DFT results

Compound & Symmetry & Functional & Average nearest-neighbor distance at the 6-coordinate C site [Å] \\
\hline
Mn6FeGaC2 & Fm-3m & DFT-PBEsol & 1.893 \\